Simulation summary

According to HSE03, an atomically thin sheet of WMoTe4 (tungsten molybdenum telluride) (uniaxially strained by +3% along a shortest lattice vector) (remark: doubtful: the k-points may have missed a band edge, or a crossing of bands) has an ionization energy of 5.1 eV.

At the HSE06@PBE level, an atomically thin sheet of Mo2SSe3 (ε_biax = +1.5% in plane) (remark: doubtful) shows an ionization energy of 5.5 eV.

According to DFT (PBE), an atomically thin sheet of indium(II) selenide (uniaxially strained in-plane by -0.8%, normal to a shortest lattice vector) has an ionization energy of 6.0 eV.

According to PBE+D3, an atomically thin sheet of Bi3S3SbTe3 (ε_biax = -2% in plane) (remark: doubtful) has an ionization energy of 5.3 eV.